1. BiGaO₃(100) surface (space group Pnma), 8.4 Å slab: N12-SX electron affinity 2.5 eV
2. AgAs₂LiRa(100) surface (space group I-4m2), 9.2 Å slab: HISS (remark: doubtful) electron affinity 2.7 eV